amorphous SiO<sub>2</sub> with 4.1 OH/nm², reaction O-H* + HfCp(OMe)3 → O-Hf(C5H5)(OMe)2* + MeOH (HfCp(OMe)3 = (cyclopentadienyl)trimethoxohafnium), slab cell with a surface area of 1.45 nm² by r2SCAN+rVV10 (remark: this method missed its lab check on barriers; one patch of a glass that a learned potential made; the slab has a lower form) => reaction barrier from the adsorbed state 0.31 eV, transition-state level, with the zero of energy at the separated reactants -1.14 eV
amorphous Al<sub>2</sub>O<sub>3</sub> with 7.2 OH/nm², reaction C6H5FN* + H* → FC6H4NH2 at a full inhibitor layer of FC6H4NH2 (bound by FC6H4NH2 + OH* → C6H5NF* + H2O; 3.6 per nm²), slab cell with a surface area of 1.11 nm² by r2SCAN+rVV10 (remark: this method missed its lab check on layers' densities and losses; one patch of a glass that a learned potential made; the slab has a lower form) => energy barrier 0.81 eV, heat of reaction at the DFT energy level (ΔE), to adsorbed products 0.17 eV, ΔE<sub>rxn</sub> to the separated products 1.33 eV, energy cost of desorbing the volatile by-product 1.15 eV
Cu<sub>2</sub>O(100) model of the Cu native oxide, with 5.6 bridging OH sites per nm², reaction Mo(MeCp)(CO)2(NO) → Mo(MeCp)(CO)(NO)* + CO (Mo(MeCp)(CO)2(NO) = dicarbonyl(methylcyclopentadienyl)(nitrosyl)molybdenum), slab cell with a surface area of 1.43 nm² by r2SCAN+rVV10 (remark: this method missed its lab check on barriers) => reaction barrier from the adsorbed state 1.39 eV, transition-state level, with the zero of energy at the separated reactants 0.48 eV
Si0.5Ge0.5(100)-(2×1), with one Cl on each dimer atom, reaction BCl3 → BCl2* + Cl* (with further changes of bonds, opening one of the surface's Si-Ge bonds), 1.22 nm² cell by ωB97M-V//r2SCAN+rVV10 (remark: r2SCAN+rVV10 missed its lab check on barriers; one random arrangement of the alloy) => reaction barrier from the adsorbed state 1.79 eV, transition-state level, with the zero of energy at the separated reactants 1.50 eV
clean Si(001)-2×1 with rebonded SB steps, reaction BH3(g) → BH2* + H* (dissociative adsorption) at the two atoms of the upper terrace's last dimer (bare Si and bare Si), 4.73 nm² cell by r2SCAN+rVV10 (remark: this method missed its lab check on barriers; the steps were kept buckled, though a level form with spins is lower in some methods) => energy barrier measured from the adsorbed state 0.10 eV, ΔE‡ measured from the infinitely separated reactants -2.03 eV, backward reaction barrier 0.02 eV
clean Ge-terminated Si(001)-(2×1), reaction Sn (second layer) + Ge (top layer) → Sn (top layer) + Ge (second layer) (direct exchange between the top two layers; the two bonded atoms swap places directly, with no adatom or vacancy to help), lateral cell area of 2.36 nm² by RPBE//r2SCAN+rVV10 (remark: not checked against measurements; a bare dimer is flat rather than buckled in some state) => energy barrier 0.96 eV, backward reaction barrier 1.22 eV, overall activation energy, largest rise from any state to a later one 1.08 eV
H-covered Si<sub>0.75</sub>Ge<sub>0.25</sub>(001)-(2×1) under −1.0% epitaxial strain, commensurate with Si, reaction H* + H* → H2(g) (recombinative desorption) at the two atoms of one dimer (Si-H and Ge-H), lateral cell area of 2.36 nm² by rev-vdW-DF2//r2SCAN+rVV10 (remark: r2SCAN+rVV10 missed its lab check on barriers; a higher saddle may lie on the way; one random arrangement of the alloy; other bonds change too; the surface rearranged as it relaxed) => energy barrier 2.05 eV, E<sub>a</sub>,rev (from adsorbed products) 0.65 eV
Si<sub>4</sub>O<sub>5</sub>N<sub>2</sub> in non-crystalline form, reaction Si-N + NH3 → Si-NH2 + H-N of one molecule with one Si-N bond, cleavage of one typical 1.71 Å bond between the attacked Si (bonded to 1 O, 3 N) and N (bonded to 3 Si, at 113° and 119° to the cleaved bond) by PBE0-D3(BJ) on r2SCAN+rVV10 geometries (remark: barely checked against measurements; a learned potential made the glass; other bonds change too; probably about 0.2 eV too low, to judge by coupled cluster on molecules; includes the molecule's move from another atom, where it may react more easily; the attacked bond doesn't fully break) => barrier to reaction from the molecule's energetically most favourable state beside the bond 2.55 eV
chlorinated (-111) facet of m-HfO<sub>2</sub> carrying 9.2 Cl per square nanometre, ligand transfer Cl* + BBr3 → Br* + BClBr2, which hands Br to a top Hf atom (originally bonded to 4 O and 3 Cl), A = 1.31 nm² per surface cell by r2SCAN+rVV10 (remark: this method missed its lab check on barriers; a lower path may exist; includes the strain of a crowded layer) => energy barrier from the adsorbed state 1.58 eV, relative energy of the transition state, with the separated reactants as zero 1.20 eV, overall energy barrier, desorption included (largest energy rise from any state to any later state) 1.58 eV
H-terminated Ge(110), reaction SnH4(g) + H* → SnH3* + H2(g) (exchange with a surface group; the two bonds swap partners) at a surface Ge atom, lateral cell area of 1.36 nm² by rev-vdW-DF2//r2SCAN+rVV10 (remark: not checked against measurements) => energy barrier measured from the adsorbed state 1.51 eV, ΔE‡ measured from the infinitely separated reactants 1.35 eV, overall activation energy, largest rise from any state to a later one, with desorption included 1.51 eV
amorphous Ta<sub>2</sub>O<sub>5</sub> with 4.7 OH/nm², reaction O-H* + Ru(chd)(CO)3 → O-Ru(CO)3(chd·H)* (Ru(chd)(CO)3 = tricarbonyl(1,3-cyclohexadiene)ruthenium), slab cell with a surface area of 1.27 nm² by rev-vdW-DF2//r2SCAN+rVV10 (remark: r2SCAN+rVV10 missed its lab check on barriers; one patch of a glass that a learned potential made; the slab has a lower form) => reaction barrier from the adsorbed state 1.38 eV, transition-state level, with the zero of energy at the separated reactants 0.44 eV
bare GaN(11-20), reaction H2O(g) → OH* + H* (dissociative adsorption; OH goes to the Ga atom and H to the N atom) at two bonded surface atoms (bare Ga and bare N), lateral cell area of 1.14 nm² by r2SCAN+rVV10 (remark: this method missed its lab check on barriers) => energy barrier measured from the adsorbed state 1.09 eV, ΔE‡ measured from the infinitely separated reactants -0.49 eV, backward reaction barrier 1.22 eV
O-terminated TiN(111) with 1 ML O on the sites of the next N layer and H on 1/3 of the O atoms, reaction pyridine → C5H4N* + H* (by C-H scission), slab cell with a surface area of 0.93 nm² by rev-vdW-DF2//r2SCAN+rVV10 (remark: r2SCAN+rVV10 missed its lab check on barriers; from a constrained structure, not a true saddle) => reaction barrier from the adsorbed state 3.59 eV, transition-state level, with the zero of energy at the separated reactants 2.81 eV
amorphous InGaZnO<sub>4</sub> with 6.9 OH/nm², reaction O-H* + O-ZrCl3* → (O)2ZrCl2* + HCl (later ligand exchange; following O-H* + ZrCl4 → O-ZrCl3* + HCl; the grafted Zr is bonded to one O and one OH of the surface), lateral cell area of 1.16 nm² by HSE06-D3(BJ)//r2SCAN+rVV10 (remark: r2SCAN+rVV10 missed its lab check on barriers; a higher saddle may lie on the way; a lower path may exist; no saddle was found; one patch of a glass that a learned potential made) => energy barrier 1.49 eV
pristine Ru(10-10), reaction SiMe3(NMe2) → C5H14NSi* + H* (by C-H scission; SiMe3(NMe2) = (dimethylamino)trimethylsilane), slab cell with a surface area of 0.92 nm² by optB88-vdW//r2SCAN+rVV10 (remark: r2SCAN+rVV10 missed its lab check on barriers; its electronic state is in doubt; r2SCAN+rVV10's magnetism here may be an artefact) => reaction barrier from the adsorbed state 0.40 eV, transition-state level, with the zero of energy at the separated reactants -1.23 eV
HfSiO<sub>4</sub> in non-crystalline form, reaction Hf-O + H2O → Hf-OH + H-O of one molecule with one Hf-O bond, at a representative 1.98 Å Hf–O bond, with the attacked Hf coordinated by 6 O, and the leaving O by 1 Si and 1 Hf at 134° to that bond by r2SCAN on r2SCAN+rVV10 geometries (remark: barely checked against measurements; a learned potential made the glass; other bonds change too; probably about 0.2 eV too low, to judge by coupled cluster on molecules; the search is unsure in glasses with a metal; includes the molecule's move from another atom, where it may react more easily; the attacked bond doesn't fully break) => barrier to reaction from the molecule's energetically most favourable state beside the bond 1.70 eV